Computed values

PBE predicts that a neutral Si<sub>Ge</sub> center (6-fold site) in monoclinic SnGe<sub>4</sub>SiN<sub>8</sub> [C2/m] (28 atoms per supercell, pure elements as reference) (remark: doubtful) has an E<sub>form</sub> of -2.07 eV.

PET-OMat-S (machine-learned potential) gives a neutral Si<sub>Ni</sub> center in trigonal Ni<sub>2</sub>CoSi<sub>6</sub> [P-3m1] (36 atoms per supercell, pure elements as reference) an E<sub>form</sub> of 3.31 eV.

PBE+D3 gives a neutral O interstitial in α-PbO2-type GeO2 [Pbcn] (24-atom cell, Ge-rich) (remark: doubtful: it includes the strain energy of another functional's geometry) an E<sub>form</sub> of 6.66 eV.

LDA predicts that a neutral Sn vacancy in SnGe7 [Pmm2] (32-atom cell, Sn-rich) (remark: doubtful: it includes the strain energy of another functional's geometry) has an E<sub>form</sub> of 2.83 eV.

MACE-MPA-0 (machine-learned potential) gives a neutral Ge-on-Sn antisite (site 2 of 2) in SnGe2N4 [Pm] (28-atom cell, from the pure elements) an E<sub>form</sub> of -1.23 eV.

LDA predicts that a neutral Ge<sub>Si</sub> center (site 1 of 2) in orthorhombic GeSi<sub>3</sub>O<sub>8</sub> [Cmmm] (24 atoms per supercell, pure elements as reference) (remark: doubtful: it includes the strain energy of another functional's geometry) has an E<sub>form</sub> of 3.39 eV.

RPBE gives a neutral Zr<sub>Sr</sub> center in tetragonal SnZrSr<sub>2</sub>O<sub>6</sub> [I4/m] (30 atoms per supercell, pure elements as reference) (remark: doubtful) an E<sub>form</sub> of 4.00 eV.

LDA gives a neutral V<sub>I</sub> center in tetragonal TlCsClI [P4mm] (32 atoms per supercell, pure elements as reference) (remark: doubtful: it includes the strain energy of another functional's geometry) an E<sub>form</sub> of 3.63 eV.

AM05 predicts that a neutral V<sub>N</sub> center in AlN (biaxially strained by +1% in the (0001) plane, supercell of 36 atoms, aluminum-rich) (remark: doubtful: it includes the strain energy of another functional's geometry) has an E<sub>form</sub> of 3.15 eV.

SevenNet-l3i5 (machine-learned potential) predicts that a neutral N<sub>i</sub> center in rocksalt InN (32-atom supercell, N-rich conditions) has an E<sub>form</sub> of 1.67 eV.

PBEsol+D3(BJ) predicts that a neutral Mg<sub>Zn</sub> center in rhombohedral ZnMgO<sub>2</sub> [R-3m] (+2.4% biaxial strain in the (0001) plane (cubic {111}), 28-atom supercell, referenced to the pure elements) (remark: doubtful: it includes the strain energy of another functional's geometry) has an E<sub>form</sub> of -2.94 eV.

PBE predicts that a neutral V<sub>Si</sub> center (site 3 of 7) in orthorhombic GeSi<sub>11</sub> [Pmm2] (24-atom supercell, Si-rich conditions) has an E<sub>form</sub> of 3.46 eV.

r2SCAN predicts that a neutral V<sub>Ga</sub> center (6-fold site) in rhombohedral AlGaO<sub>3</sub> [R3] (40 atoms per supercell, pure elements as reference) (remark: doubtful: it includes the strain energy of another functional's geometry) has an E<sub>form</sub> of 10.26 eV.

PBE gives a neutral V<sub>Co</sub> center (8-fold site) in tetragonal Co<sub>3</sub>Fe<sub>2</sub> [I4/mmm] (25-atom supercell, Fe-rich conditions) an E<sub>form</sub> of 1.58 eV.

PBEsol gives a neutral Ta<sub>Nb</sub> center in hexagonal NbTa<sub>2</sub>N<sub>3</sub> [P-62c] (36 atoms per supercell, pure elements as reference) an E<sub>form</sub> of -0.04 eV.

SevenNet-0 (machine-learned potential) predicts that a neutral Cu<sub>Te</sub> center in tetragonal BiCuOTe [P4/nmm] (32 atoms per supercell, pure elements as reference) has an E<sub>form</sub> of 1.99 eV.